We ran LAK on r2SCAN geometries on a Zn atom (bonded to 5 O; 3.96 Å from the defect) at an O vacancy holding one H (charge -1; as H on metal; the missing O was bonded to 1 In and 2 Ga; nearest metals Ga at 1.7 Å, Ga at 1.8 Å, In at 2.4 Å, Zn at 2.8 Å and Zn at 3.2 Å) in amorphous InGaZnO4 (a-InGaZnO4) (remark: such values missed their lab check; a learned potential made the glass; metals trap two of the electrons, and in HSE06 such forms are almost never as stable as charge +1) and found that its electric quadrupole interaction constant C_Q(⁶⁷Zn) is -20.1 MHz.
We ran r2SCAN on a Zn atom (bonded to 5 O at 1.99 to 2.08 Å) in amorphous In-Ga-Zn oxide (In:Ga:Zn = 1:4:1) (defect-free, quenched sample 5) (remark: such values missed their lab check; a learned potential made the glass) and found that its electric quadrupole interaction constant C_Q(⁶⁷Zn) is 18.9 MHz and its electric-field-gradient (EFG) asymmetry η is 0.21.
When a Zn atom (bonded to 4 O; 3.84 Å from the defect) at interstitial H (charge -1; as H on metal; nearest metals Zn at 1.6 Å, Zn at 1.8 Å, Zn at 2.7 Å, Zn at 3.0 Å and Ga at 3.1 Å) in amorphous indium gallium zinc oxide with an atomic ratio of In:Ga:Zn = 1:1:4 is calculated with HSE06 on r2SCAN geometries (remark: such values missed their lab check; a learned potential made the glass; usually not the lowest form at this charge), the electric quadrupole interaction constant C_Q(⁶⁷Zn) is -20.7 MHz.
We ran HSE06 on r2SCAN geometries on a Zn atom (bonded to 4 O; 3.66 Å from the defect) at an O vacancy holding one H (charge -1; as H on metal; the missing O was bonded to 2 In and 2 Zn; nearest metals In at 2.2 Å, In at 2.3 Å, Zn at 2.4 Å, Ga at 2.9 Å and Zn at 3.0 Å) in amorphous indium gallium zinc oxide with an atomic ratio of In:Ga:Zn = 2:1:3 (remark: such values missed their lab check; a learned potential made the glass; it may ionize in a larger cell; metals trap two of the electrons, and in HSE06 such forms are almost never as stable as charge +1) and found that its electric quadrupole interaction constant C_Q(⁶⁷Zn) is -27.0 MHz.
When a Zn atom (bonded to 4 O at 1.90 to 2.14 Å) in a-GaZnO (Ga:Zn = 1:5) (quenched structure 6, no defects) is calculated with r2SCAN (remark: such values missed their lab check; a learned potential made the glass), the electric quadrupole interaction constant C_Q(⁶⁷Zn) is 24.9 MHz and the electric-field-gradient (EFG) asymmetry η is 0.11.
We ran r2SCAN on a Zn atom (bonded to 5 O; 2.36 Å from the defect) at interstitial H (charge -1; as a hydroxyl; nearest metals Zn at 2.4 Å, Zn at 2.4 Å, Zn at 2.4 Å, Ga at 2.6 Å and In at 2.7 Å) in amorphous In-Ga-Zn oxide (In:Ga:Zn = 5:1:6) (remark: such values missed their lab check; a learned potential made the glass; it may ionize in a larger cell; metals trap two of the electrons, and in HSE06 such forms are almost never as stable as charge +1; includes a lasting rearrangement of the glass; the sign means little, as η is near 1) and found that its electric quadrupole interaction constant C_Q(⁶⁷Zn) is -19.6 MHz and its electric-field-gradient (EFG) asymmetry η is 0.90.
When a Zn atom (bonded to 5 O; 3.79 Å from the defect) at an O vacancy holding one H (charge +1; as H on metal; the missing O was bonded to 3 In and 1 Zn; nearest metals In at 2.0 Å, Zn at 2.2 Å, In at 2.2 Å, In at 2.7 Å and Zn at 3.3 Å) in a-InZnO (In:Zn = 2:1) is calculated with HSE06 on r2SCAN geometries (remark: such values missed their lab check; a learned potential made the glass), the electric quadrupole interaction constant C_Q(⁶⁷Zn) is 19.8 MHz.
We ran HSE06 on r2SCAN geometries on a Zn atom (bonded to 4 O; 2.92 Å from the defect) at an O vacancy holding two H (charge +2; as one H on metal and a hydroxyl; the missing O was bonded to 1 Ga and 2 Zn; nearest metals Ga at 1.7 Å, Zn at 2.1 Å, Zn at 2.1 Å, Zn at 2.9 Å and Zn at 3.8 Å) in amorphous Ga-Zn oxide (Ga:Zn = 1:1) (remark: such values missed their lab check; a learned potential made the glass) and found that its electric quadrupole interaction constant C_Q(⁶⁷Zn) is 27.5 MHz.
We ran HSE06 on r2SCAN geometries on a Zn atom (bonded to 4 O; 3.77 Å from the defect) at an O vacancy holding one H (charge +1; as H on metal; the missing O was bonded to 1 Ga and 3 Zn; nearest metals Zn at 1.7 Å, Zn at 2.1 Å, Ga at 2.7 Å, Zn at 2.7 Å and Ga at 3.5 Å) in amorphous In-Ga-Zn oxide (In:Ga:Zn = 1:3:6) (remark: such values missed their lab check; a learned potential made the glass) and found that its electric quadrupole interaction constant C_Q(⁶⁷Zn) is 24.2 MHz.
When a Zn atom (neighbours O at 1.96, 2.00, 2.18 and 2.29 Å; H at 1.57 Å; nearest metal Ga at 2.94 Å; 1.57 Å from the defect) at interstitial H (charge -1; as H on metal; nearest metals Zn at 1.6 Å, In at 2.0 Å, In at 2.7 Å, Ga at 3.1 Å and In at 3.4 Å) in amorphous In-Ga-Zn oxide (In:Ga:Zn = 3:1:1) is calculated with HSE06 on r2SCAN geometries (remark: such values missed their lab check; a learned potential made the glass; usually not the lowest form at this charge; the sign means little, as η is near 1), the electric quadrupole interaction constant C_Q(⁶⁷Zn) is -22.1 MHz and the electric-field-gradient (EFG) asymmetry η is 0.92.
We ran r2SCAN on a Zn atom (bonded to 4 O at 1.88 to 2.04 Å) in amorphous In-Ga-Zn oxide (In:Ga:Zn = 4:1:1) (defect-free, quenched sample 7) (remark: such values missed their lab check; a learned potential made the glass) and found that its electric quadrupole interaction constant C_Q(⁶⁷Zn) is 26.3 MHz and its electric-field-gradient (EFG) asymmetry η is 0.88.
When a Zn atom (bonded to 4 O at 1.98 to 2.05 Å) in amorphous In-Ga-Zn oxide (In:Ga:Zn = 5:1:3) (defect-free, quenched sample 5) is calculated with HSE06 on r2SCAN geometries (remark: such values missed their lab check; a learned potential made the glass; the sign means little, as η is near 1), the electric quadrupole interaction constant C_Q(⁶⁷Zn) is 16.5 MHz.
We ran LAK on r2SCAN geometries on a Zn atom (bonded to 4 O; 2.50 Å from the defect) at an O vacancy (charge +2; the missing O was bonded to 1 In and 3 Zn; nearest metals Zn at 2.2 Å, In at 2.3 Å, Zn at 2.3 Å, Zn at 2.5 Å and Zn at 3.3 Å) in a-InZnO (In:Zn = 1:5) (remark: such values missed their lab check; a learned potential made the glass; the sign means little, as η is near 1) and found that its electric quadrupole interaction constant C_Q(⁶⁷Zn) is 16.3 MHz.
When a Zn atom (bonded to 5 O; to 4 O without the defect; 3.43 Å from the defect) at an O vacancy with one H 2.9 Å away (charge -1; as H on metal; the missing O was bonded to 2 In and 2 Ga; the metals nearest to the vacant site are Zn at 0.9 Å, In at 2.2 Å, In at 2.4 Å, Ga at 2.6 Å and Zn at 3.4 Å) in amorphous In-Ga-Zn oxide (In:Ga:Zn = 2:3:1) is calculated with LAK on r2SCAN geometries (remark: such values missed their lab check; a learned potential made the glass; metals trap two of the electrons, and in HSE06 such forms are almost never as stable as charge +1), the electric quadrupole interaction constant C_Q(⁶⁷Zn) is -23.7 MHz.
We ran r2SCAN on a Zn atom (bonded to 5 O; 2.37 Å from the defect) at interstitial H (charge +1; as a hydroxyl; nearest metals Ga at 2.3 Å, Zn at 2.4 Å, Zn at 2.8 Å, Ga at 3.0 Å and Ga at 3.3 Å) in a-GaZnO (Ga:Zn = 5:1) (remark: such values missed their lab check; a learned potential made the glass) and found that its electric quadrupole interaction constant C_Q(⁶⁷Zn) is -6.7 MHz and its electric-field-gradient (EFG) asymmetry η is 0.47.
When a Zn atom (bonded to 4 O at 1.90 to 2.03 Å) (the higher in coupling of 2 such) in a-InZnO (In:Zn = 1:1) (quenched structure 5, no defects) is calculated with r2SCAN (remark: such values missed their lab check; a learned potential made the glass), the electric quadrupole interaction constant C_Q(⁶⁷Zn) is 23.4 MHz and the electric-field-gradient (EFG) asymmetry η is 0.68.